DFT results

AlGeTe3 (space group P-31m), holes
functional: HSE06+SOC
thermoelectric power (TEP) at 600 K with doping of 1e+18 per cubic centimetre: 570 uV/K
thermoelectric power (TEP) at 600 K with doping of 1e+19 per cubic centimetre: 376 uV/K
thermoelectric power (TEP) at 600 K with doping of 1e+20 per cubic centimetre: 213 uV/K
thermoelectric power (TEP) at 600 K with doping of 1e+21 per cubic centimetre: 117 uV/K

BiInTe2 (space group R3m), holes
functional: r²SCAN+SOC
remark: The undoped crystal's own electrons and holes change the coefficient by 10 μV/K or more up to 10²⁰ per cm³ at 300 K, up to 10²⁰ at 600 K and up to 10²⁰ at 900 K, and the second set's often at heavier doping and lower temperature too. Those values hang on the overlap, and on giving electrons and holes the same relaxation time. r2SCAN can close a real gap. HSE06 gives these bands no gap
thermoelectric power (TEP) at 600 K with doping of 1e+18 per cubic centimetre: 18 uV/K
thermoelectric power (TEP) at 600 K with doping of 1e+19 per cubic centimetre: 26 uV/K
thermoelectric power (TEP) at 600 K with doping of 1e+20 per cubic centimetre: 82 uV/K
thermoelectric power (TEP) at 600 K with doping of 1e+21 per cubic centimetre: 67 uV/K

β-calcium tetraborate, holes
functional: r²SCAN+SOC
thermoelectric power (TEP) at 600 K with doping of 1e+18 per cubic centimetre: 800 uV/K
thermoelectric power (TEP) at 600 K with doping of 1e+19 per cubic centimetre: 601 uV/K
thermoelectric power (TEP) at 600 K with doping of 1e+20 per cubic centimetre: 403 uV/K
thermoelectric power (TEP) at 600 K with doping of 1e+21 per cubic centimetre: 206 uV/K

MgNb2O4 (space group Pbcm), holes
functional: r²SCAN+SOC
thermoelectric power (TEP) at 600 K with doping of 1e+18 per cubic centimetre: 547 uV/K
thermoelectric power (TEP) at 600 K with doping of 1e+19 per cubic centimetre: 350 uV/K
thermoelectric power (TEP) at 600 K with doping of 1e+20 per cubic centimetre: 168 uV/K
thermoelectric power (TEP) at 600 K with doping of 1e+21 per cubic centimetre: 53 uV/K